PBEsol predicts that the hexagonal La₃CoAl₃Si₂(101̄0) surface (space group P6̄2m, No. 189) (6.1 Å thick film) has a specific surface energy of 1.21 J m⁻².
PBEsol gives the tetragonal La₃Fe₂B₂N₃(100) surface (space group I4/mmm, No. 139) (3.6 Å thick film) a specific surface energy of 1.53 J m⁻².
PBEsol predicts that the (100) surface of YTi2Co2 (space group I4/mmm) (8.2 Å film) has a specific surface energy of 2.00 J m⁻².
HSE12+SOC gives the orthorhombic YAl(001) surface (space group Cmcm, No. 63) (6.6 Å thick film) (remark: doubtful: it includes the strain energy of another functional's geometry) a specific surface energy of 1.21 J m⁻².
PBEsol gives the double perovskite NaBa₂O₆I(110) surface (5.9 Å thick film) a specific surface energy of 0.75 J m⁻².
EAM (force field) predicts that the (110) surface of TiTa2 (space group I4/mmm) (13.9 Å film) has a specific surface energy of 1.79 J m⁻².
HSE06 gives the tetragonal Ti₃Mo₂Zn(101) surface (space group P4/mmm, No. 123) (6.0 Å thick film) (remark: doubtful: it includes the strain energy of another functional's geometry) a specific surface energy of 2.38 J m⁻².
HISS gives the orthorhombic TcP₃(010) surface (space group Pnma, No. 62) (6.1 Å thick film) (remark: doubtful: it includes the strain energy of another functional's geometry) a specific surface energy of 1.84 J m⁻².
LDA gives the rhombohedral In₂Al₃P₄Sb(112̄0) surface (space group R3m, No. 160) (8.2 Å thick film) (remark: doubtful: it includes the strain energy of another functional's geometry) a specific surface energy of 0.82 J m⁻².
r2SCAN predicts that the (11-20) surface of InGa3N2Sb2 (space group R3m) (5.7 Å film) has a specific surface energy of 0.28 J m⁻².
HISS gives the L21 YAg₂In(110) surface (7.3 Å thick film) (remark: doubtful: it includes the strain energy of another functional's geometry) a specific surface energy of 1.12 J m⁻².
PBEsol predicts that the rhombohedral Mg₅Bi(101̄0) surface (space group R32, No. 155) (9.6 Å thick film) has a specific surface energy of 0.65 J m⁻².
HSE06 predicts that the (101) surface of Hf5RhSb2 (space group I4/mcm) (12.2 Å film) (remark: doubtful: it includes the strain energy of another functional's geometry) has a specific surface energy of 1.57 J m⁻².
LDA gives the tetragonal CaCu₉Cd₂(100) surface (space group P4/mbm, No. 127) (8.3 Å thick film) (remark: doubtful: it includes the strain energy of another functional's geometry) a specific surface energy of 1.93 J m⁻².
PET-OMat-S (machine-learned potential) gives the (110) surface of MgRuCoSi (space group F-43m) (12.3 Å film) a specific surface energy of 1.52 J m⁻².
SevenNet-l3i5 (machine-learned potential) predicts that the K2NiF4-type Sr₂CrO₄(001) surface (18.8 Å thick film) has a specific surface energy of 0.54 J m⁻².